Calculated properties

A neutral Te vacancy (site 2 of 2) in BaSrTe2 (space group R3m) (28-atom cell, from the pure elements) was studied in PBEsol, where its defect formation energy equals 3.92 eV.

Within optB86b-vdW, neutral antisite Sr on the Au sublattice (Sr(Au)) in Sr2Pt3AuAs4 (space group P-4m2) (pure-element reservoirs, 40-atom supercell) (remark: doubtful: it includes the strain energy of another functional's geometry) is found to have a defect formation energy of -0.33 eV.

Neutral antisite In on the Au sublattice (In(Au)) (11-fold site) in CoPdAu2In (space group P3m1) (calculated in a cell of 30 atoms) was studied in r2SCAN+rVV10, where its electronic density of states near the Fermi level (within about 0.4 eV) equals 0.459 states/eV per atom, its total spin magnetic moment of the cell equals 0.100 μ_B and its highest spin magnetic moment among all atomic sites equals 2.137 μ_B.

Sn substituting for Bi in Hf3Zr3ZnBi2 (space group P31m) (1 in 12) was studied in HSE06, where its substitutional energy equals -0.24 eV.